With CCSD(T)//ωB97X-D3(BJ), we obtain for gaseous SiHCl3 (name: trichlorosilane (TCS)) a vertical ionization energy of 11.99 eV, an adiabatic ionization energy of 11.44 eV and an adiabatic electron affinity of 0.37 eV.